Computed values

restructured amorphous Si$_3$N$_4$ with fluorine and NH, one impact of a neutral 5 eV O atom, incident along the normal, aimed at a point 0.1 Å from the highest Si atom, on a line that passes 0.69 Å from F 0.6 Å above the top and 0.10 Å from Si 0.8 Å below the top, slab at 0 K
functional: r2SCAN molecular dynamics
remark: the total energy wasn't well conserved; one trajectory, not a mean; a learned potential made the glass
highest recoil energy among the slab's silicon atoms: 1.06 eV
highest recoil energy among the slab's nitrogen atoms: 1.75 eV
highest recoil energy among the slab's fluorine atoms: 1.51 eV
highest recoil energy among the slab's hydrogen atoms: 0.11 eV

amorphous SiO2 with 4.1 Si-CH3 per nm², one impact of a neutral 25 eV H atom, incident along the normal, aimed at a point 0.1 Å from the highest Si atom, on a line that passes 1.28 Å from H 1.7 Å above the top and 1.40 Å from C 0.8 Å above the top, slab at 0 K
functional: r2SCAN molecular dynamics
remark: the pseudopotentials make the closest collision's repulsion too low; one trajectory, not a mean; a learned potential made the glass
highest recoil energy among the slab's silicon atoms: 2.59 eV
highest recoil energy among the slab's carbon atoms: 0.34 eV
highest recoil energy among the slab's hydrogen atoms: 0.09 eV